MoOCl4* → MoOCl3* + Cl* on Mo(321) already carrying 7.2 × 10¹⁴ CO/cm², 1.11 nm² surface supercell | r²SCAN+rVV10//rev-vdW-DF2 (remark: the same calculation in rev-vdW-DF2 missed its lab check on clean surfaces' barriers; the layer rearranges into a higher form than its reference, and a lower one may exist; any barrier to entering the layer is left out) | transition-state energy referenced to the vapor-phase reactant -4.48 eV